Simulation summary

compound, space group, method, mean atomic volume [Å³/atom]
Sc2NbRu5B2, #127, r²SCAN, 13.6
MgMnCl4, #166, r2SCAN+U+rVV10, 22.5